Calculated properties

formula  case  method  remark  thermochemical threshold energy at 0 K [eV]
gas-phase ion-pair formation e⁻ + Mo(NtBu)2Cl → Mo(NtBu)Cl⁻ + NtBu⁺ (rearranged) + e⁻  -  r2SCAN-D4//ωB97X-D3(BJ)  not checked against measurements  9.42
dissociative electron ionisation of an isolated InCl3(CO) molecule into InCl3⁺, neutral CO and 2 outgoing electrons  -  CCSD(T)//ωB97X-D3(BJ)  not checked against measurements  11.45
gas-phase dissociative electron attachment e⁻ + WO2Et2 → W(O)Et2⁻ (rearranged) + O  -  B2GP-PLYP-D3(BJ)//ωB97X-D3(BJ)  not checked against measurements  5.65
dissociative attachment process e + CBrI2 → Br⁻ + CI2 in the gas phase  -  CCSD(T)//ωB97X-D3(BJ)  not checked against measurements  -0.90
reaction W(OH)3(g) + e⁻ → W(OH)2(g) + OH⁻(g)  -  ωB97M-V//ωB97X-D3(BJ)  not checked against measurements; a ground state's spin is unsure  2.38
gas-phase dissociative ionization e⁻ + LaCl3(NCMe) → LaCl2(NCMe)⁺ + Cl + 2 e⁻  NCMe: acetonitrile  r2SCAN-D4//ωB97X-D3(BJ)  not checked against measurements  10.37
gas-phase dissociative electron attachment e⁻ + GeCp2 → GeCp⁻ (rearranged) + Cp  -  ωB97M-V//ωB97X-D3(BJ)  not checked against measurements  2.17
gas-phase dissociative electron attachment e⁻ + GeH2(vinyl) → GeH(vinyl)⁻ + H  -  PBE0-D3(BJ)//ωB97X-D3(BJ)  not checked against measurements  1.27
gas-phase dissociative ionization e⁻ + Si(OMe)3(OtBu) → Si(OMe)3 + OtBu⁺ (rearranged) + 2 e⁻  -  PBE0-D3(BJ)//ωB97X-D3(BJ)  not checked against measurements  11.04
the gas-phase ion-pair formation e⁻ + B(OH)3 → B(OH)2⁺ + OH⁻ + e⁻  -  ωB97M-V//ωB97X-D3(BJ)  not checked against measurements  11.26
gas-phase ion-pair formation e⁻ + Ir(EtCp)(CO) → Ir(CO)⁺ + EtCp⁻ + e⁻  -  B2GP-PLYP-D3(BJ)//ωB97X-D3(BJ)  not checked against measurements; a ground state's spin is unsure  10.35
the gas-phase dissociative electron attachment e⁻ + HiPr-fmd → (CH3)2CHNHCHNC(CH3)2 + H⁻  parent molecule: N,N'-diisopropylformamidine  B2GP-PLYP-D3(BJ)//ωB97X-D3(BJ)  not checked against measurements  3.09
F⁻ + BiF⁺ ion-pair channel of gas-phase BiF2 under electron impact  -  B2GP-PLYP-D3(BJ)//ωB97X-D3(BJ)  not checked against measurements  8.76
ion-pair production in the gas phase (e + IrCl3(OH) → IrCl3⁺ + OH⁻ + e)  -  r2SCAN-D4//ωB97X-D3(BJ)  not checked against measurements; a ground state's spin is unsure  10.40
the gas-phase dissociative electron attachment e⁻ + CoCl(tmeda) → Co(tmeda) + Cl⁻  tmeda: tetramethylethylenediamine  B2GP-PLYP-D3(BJ)//ωB97X-D3(BJ)  not checked against measurements; a ground state's spin is unsure; an electronic state is unsure  2.09
dissociative attachment of a free electron to SiF3(SH) (gas phase, products SiF2(SH)⁻ and F)  -  r2SCAN-D4//ωB97X-D3(BJ)  not checked against measurements  4.57